Calculated properties

r²SCAN molecular dynamics run on 4H-SiC(0001), with one H on each top Si atom, recoil ejection of SiH from the surface, kick 25° from the outward normal at a random open azimuth to the group SiH as a whole, which has 3 Si-C bonds to the surface and whose Si lies 1.49 Å below the highest atom, 0.98 nm² cell at 0 K, one trajectory after a recoil of 14.91 eV finished: rise of the SiH (at 6.51 fs) = 0.57 Å, rise of the SiH (at 12.6 fs) = 1.02 Å, rise of the SiH (at 21.88 fs) = 1.56 Å, rise of the SiH (at 32.69 fs) = 2.02 Å, rise of the SiH (at 47.35 fs) = 2.52 Å, rise of the SiH (at 64.85 fs) = 3.02 Å